loss of one Cl atom from adsorbed MoO2Cl2 to the Mo(110) surface, leaving MoO2Cl* and Cl*, at a C2H5 precoverage of 3.6 per nm², periodic surface cell of 1.12 square nanometres by RPBE//rev-vdW-DF2 (remark: no saddle, and the path may rise further) → energy of the proposed path's top relative to the gas-phase reactant -2.10 eV
surface reaction SiH2Cl2_ads → SiH2Cl_ads + Cl_ads on single-crystal Ru(0001) by optB88-vdW//rev-vdW-DF2 (remark: the same calculation in rev-vdW-DF2 missed its lab check; it probably has a faster way to split; no saddle was found on the path; a reactant or product has no intact minimum) → energy of the proposed path's top relative to the gas-phase reactant -0.44 eV